* uncovered Mo(110) compared with a SiOCH surrogate, methylated amorphous SiO2 carrying 2.8 Si-bound CH3 and 1.4 OH per nm², initial uptake of bis(ethylcyclopentadienyl)ruthenium after the inhibitor ethanol (100 Pa; a full layer wherever it stays), precursor at 10 Pa: transition-state theory on r2SCAN+rVV10 (no better than guessing on published processes) (remark: this method missed its lab check on sticking probabilities; first steps on ideal surfaces, not a film's selectivity; one patch of a glass that a learned potential made; the limits are for a further step that takes 1 s or no time; the slab may have a lower form; this approach missed its lab check on selectivity; uptake on Mo(110) is rough; uptake on SiOCH is rough) lower bound on log10(r_uptake on Mo(110) / r_uptake on SiOCH) at 150 °C 8.3, upper limit of log10 of the uptake rate on Mo(110) over that on SiOCH at 150 °C 12.2